At the RPBE ΔSCF on r2SCAN+rVV10 geometries level, a surface Ir atom (bonded to H and 9 Ir; 1.2 Å below the adsorbate-free surface's top heavy atom) beside adsorbed atomic H on 0.25 ML O(fcc)/Ir(111)-(2×2) (surface coverage 0.98 nm⁻²) shows an E_B(Ir 4f7/2) (E_F = 0, calibrated to one experimental line) of 60.41 eV and an Ir 4f7/2 binding energy shift relative to the substrate peak of -0.40 eV.